[DFT (r2SCAN)] Al8Co3Ru5 (Pmmm, no. 47) (remark: doubtful: it includes the strain energy of another functional's geometry): formation energy = -0.7 eV per atom
[PET-OMAD-S (machine-learned potential)] Sn2S3Te (P3m1) (remark: doubtful: it includes the strain energy of another functional's geometry): formation energy = -0.3 eV per atom
[DFT (PBEsol)] ordered InP0.4As0.6 (R3m, no. 160): formation energy = -0.2 eV per atom
[DFT (LDA)] copper aluminium disulphide (Amm2, no. 38): formation energy = -0.6 eV per atom
[RPBE] zinc-blende gallium monophosphide: formation energy = -0.4 eV per atom [experiment: formation enthalpy -100.4 kJ/mol (zincblende, 298.15 K)]
[DFT (r2SCAN)] Cu5In4Sn (Cm, no. 8): formation energy = 0.1 eV per atom
[optB88-vdW] NbO6SnSr2 (I4/m, no. 87): formation energy = -2.9 eV per atom
[DFT (LDA)] ReS2Se2W (R3m, no. 160) (remark: doubtful: it includes the strain energy of another functional's geometry): formation energy = -0.6 eV per atom
[SevenNet-0 (machine-learned potential)] O9Pb3Ti2Zr (Cmmm, no. 65): formation energy = -2.4 eV per atom
[DFT (PBE)] CCo2OPb (Fmmm, no. 69): formation energy = 0.0 eV per atom
[WC] LiNi (Pm-3m, no. 221) (remark: doubtful: it includes the strain energy of another functional's geometry): formation energy = 0.2 eV per atom
[DFT (PBE)] niobium monophosphide (Fm-3m, no. 225): formation energy = -0.6 eV per atom
[DFT (LDA)] AgCuMn2Sb2 (P-4m2, no. 115) (remark: doubtful: it includes the strain energy of another functional's geometry): formation energy = 0.4 eV per atom
[PBE+U] Co6Eu12Pb (Im-3, no. 204): formation energy = 0.1 eV per atom
[PET-OMat-S (machine-learned potential)] MnPbS2 (C2/m): formation energy = -0.5 eV per atom
[MACE-MPA-0 (machine-learned potential)] KLaHf2S6 (P4/mmm): formation energy = -1.6 eV per atom
[DFT (PBEsol)] AuInSe2 (P3m1): formation energy = -0.2 eV per atom
[PET-OMat-S (machine-learned potential)] Zn2CrGe2 (Imm2): formation energy = 0.2 eV per atom
[MACE-MPA-0 (machine-learned potential)] Al3BCPt3 (Amm2, no. 38) (remark: doubtful: it relaxed to a cell whose proportions differ from the given one's by over 8%): formation energy = 0.1 eV per atom
[vdW-DF] C3NbTa2 (P-62c, no. 190) (remark: doubtful: it includes the strain energy of another functional's geometry): formation energy = -0.2 eV per atom
[DFT (PBEsol)] InLi2PTe (P4/mmm, no. 123): formation energy = -0.5 eV per atom
[DFT (PBE)] CGe2Si2Ta (P3m1, no. 156): formation energy = 0.3 eV per atom
[DFT (PBEsol)] HfSe2, sheet: formation energy = -1.3 eV per atom
[DFT (PBE)] Ge2Ni3PdSi2 (Pm, no. 6): formation energy = -0.4 eV per atom
[DFT (PBE)] Ga3LaN6Sc2 (P3m1, no. 156) (remark: doubtful: it includes the strain energy of another functional's geometry): formation energy = -0.9 eV per atom
[optB86b-vdW] CCoMnTe (Pmn2_1, no. 31) (remark: doubtful: it includes the strain energy of another functional's geometry): formation energy = 0.2 eV per atom
[PET-OMat-S (machine-learned potential)] Au2InPd (Pmmm, no. 47): formation energy = -0.3 eV per atom
[SevenNet-0 (machine-learned potential)] ordered Cd0.25Mg0.75S (P3m1, no. 156): formation energy = -1.2 eV per atom
[AM05] AuMnSb (I-4m2, no. 119) (remark: doubtful: it includes the strain energy of another functional's geometry): formation energy = 0.2 eV per atom
[DFT (PBE)] O6SbSr2Ta (I4/m, no. 87): formation energy = -2.5 eV per atom
[DFT (PBEsol)] MoSe8Sn2V (P2/m, no. 10) (remark: doubtful: it includes the strain energy of another functional's geometry): formation energy = -0.4 eV per atom
[DFT (PBE)] Al4BaGe4Lu (P2/m, no. 10): formation energy = -0.3 eV per atom